formula	case	theory	remark	²⁹Si HFC Axx (principal value of smallest magnitude) [MHz]	intermediate-magnitude principal value of the ²⁹Si hyperfine tensor [MHz]	largest-magnitude principal value of the ²⁹Si hyperfine tensor [MHz]
diamond cubic Si	substitutional In dopant adjacent to C at an interstitial site, charge 0, spin 1/2, about Cs symmetry, nucleus: Si with 1 C at 1.80 Å, 3 Si at 2.33 to 2.48 Å and 1 In at 3.02 Å, 1.8 Å from the atom with the most spin	HSE06	sensitive to the k-mesh; rough, as it's sensitive to the k-mesh; the isotropic part lacks core polarization	34.4	37.8	37.9